Computed values

| Compound | System | Theory | Remark | log10 of the reactive sticking coefficient at 300 °C, neglecting site blocking by the layer |
|---|---|---|---|---|
| reaction Ru(C6H6)(tmm)* → Ru(tmm)* + C6H6* on Ru(0001) precovered with 3.1 tmm per nm² | 1.59 nm² cell, tmm: trimethylenemethane | harmonic transition-state theory on RPBE//rev-vdW-DF2 | no saddle, and the path may rise further; may be too fast, as any rise to the separated fragments isn't counted | -62.2 |
| HCHO* dissociation to HCO* + H* on Cl/Rh(111) with 6.0 Cl atoms/nm² | 1.01 nm² surface supercell | harmonic transition-state theory on rev-vdW-DF2 | this method missed its lab check on clean surfaces' barriers; any barrier to entering the layer is left out | -0.2 |
| reaction AlI* → Al* + I* on Al/Co-terminated CoAl(110) precovered with 6.6 O per nm² | 0.91 nm² surface supercell | harmonic transition-state theory on rev-vdW-DF2 | this method missed its lab check on clean surfaces' barriers; any barrier to entering the layer is left out | 0.0 |
| the reaction (CH3)2NNH2* → N(CH3)2* + NH2* on Ir(111) precovered with 7.8 NH per nm² | 1.03 nm² cell | harmonic transition-state theory on optB88-vdW//rev-vdW-DF2 | the same calculation in rev-vdW-DF2 missed its lab check on clean surfaces' barriers; the layer has a lower arrangement that the search missed; any barrier to entering the layer is left out; may be too fast, as any rise to the separated fragments isn't counted | -5.2 |